Calculated properties

Calculations on ordered Si$_{0.5}$Ge$_{0.5}$ in P6$_{3}$/mmc (+2.4% uniaxial strain along [11-20], other dimensions held) with DFT-PBEsol yield a lowest ω$_{opt}$(Γ) (< 0 if imaginary) of 58.78 cm⁻¹. Calculations on TaW$_{5}$CN$_{5}$ in P3m1 with PET-OMAD-S (machine-learned potential) yield a lowest ω$_{opt}$(Γ) (< 0 if imaginary) of 36.74 cm⁻¹. With DFT-PBE, we obtain for an ultrathin sheet of bismuth telluride (Bi$_{2}$Te$_{3}$) a lowest ω$_{opt}$(Γ) (< 0 if imaginary) of 34.02 cm⁻¹. With PET-OMat-S+D3(BJ) (machine-learned potential), we obtain for Cd$_{2}$MgSeTe$_{2}$ in P3m1 a lowest ω$_{opt}$(Γ) (< 0 if imaginary) of 21.89 cm⁻¹.